{"formula": "In2GaAlP2As2", "sg": "Pm", "case": "+1.2% biaxial strain in the (010) plane", "xc": "SevenNet-0 (machine-learned potential)", "volume [Å³ per atom]": 25.2}